Simulation summary

When the (110) face of thortveitite-type In₂Si₂O₇ (10.5 Å thick layer) is calculated with HSE06@PBE, the EA is 4.8 eV.
We ran PBEsol+D3(BJ) on the (100) face of Ga₂AlSb₃ (space group Imm2) (8.7 Å thick layer) and found that its EA is 3.9 eV.
When a 2D sheet of BiSbTe₃ (space group R3m) (2L) is calculated with optB86b-vdW (remark: doubtful), the EA is 4.6 eV.
We ran hybrid DFT (HSE06) on V_Ge⁰ (site 3 of 3) in a sheet of GeP (periodic cell with 36 atoms) (remark: doubtful) and found that its EA is 4.9 eV.
When the (11-20) surface of CdZnO2 (space group R3m) (6.7 Å film) is calculated with PBE+D3(BJ), the EA is 4.6 eV.
Measurements on GaAs (cubic, F-43m) find an electron affinity of 4.07 eV. We ran HSE06@PBE on the (112̄0) face of wurtzite GaAs (space group P6₃mc) (6.0 Å thick layer) and found that its EA is 4.2 eV.
When a 2D sheet of In₂TeSe (space group P6₃mc) (2L) is calculated with PBEsol+D3 (remark: doubtful), the EA is 4.1 eV.
We ran DFT (r2SCAN) on a 2D sheet of Hf₃S₄Se₂ (remark: doubtful) and found that its EA is 5.0 eV.